Relaxed structures from a DFT study of F at the Σ7 (321)[-111] symmetric tilt grain boundary in fcc Cu

They can include metastable forms and reference structures, such as a clean host or a free molecule. Learned potentials proposed many of the starting structures, and made any amorphous part.

A bicrystal and its third vector (Cu50), relaxed in r2SCAN:
{"group": "P2_1", "cell": {"a": 4.379, "b": 24.445, "c": 5.654, "beta": 104.96}, "sites": [["Cu", "2a", 0.0306, 0.5332, 0.9116], ["Cu", "2a", 0.0341, 0.8204, 0.9311], ["Cu", "2a", 0.0355, 0.6821, 0.4335], ["Cu", "2a", 0.0627, 0.9571, 0.4195], ["Cu", "2a", 0.1027, 0.3599, 0.4952], ["Cu", "2a", 0.1052, 0.2212, 0.9947], ["Cu", "2a", 0.116, 0.0847, 0.4885], ["Cu", "2a", 0.1665, 0.9246, 0.8667], ["Cu", "2a", 0.1762, 0.6428, 0.8629], ["Cu", "2a", 0.1778, 0.5167, 0.3565], ["Cu", "2a", 0.1789, 0.7798, 0.361], ["Cu", "2a", 0.2399, 0.1209, 0.9225], ["Cu", "2a", 0.2491, 0.2616, 0.4239], ["Cu", "2a", 0.2495, 0.3974, 0.9254], ["Cu", "2a", 0.3196, 0.7411, 0.7909], ["Cu", "2a", 0.3222, 0.8767, 0.2841], ["Cu", "2a", 0.3284, 0.6065, 0.285], ["Cu", "2a", 0.3887, 0.0216, 0.8414], ["Cu", "2a", 0.3904, 0.2995, 0.8528], ["Cu", "2a", 0.3924, 0.1644, 0.3505], ["Cu", "2a", 0.4058, 0.4316, 0.3466], ["Cu", "2a", 0.4587, 0.8381, 0.721], ["Cu", "2a", 0.4628, 0.5688, 0.7231], ["Cu", "2a", 0.4684, 0.7022, 0.2174], ["Cu", "2a", 0.4989, 0.9728, 0.2332]]}
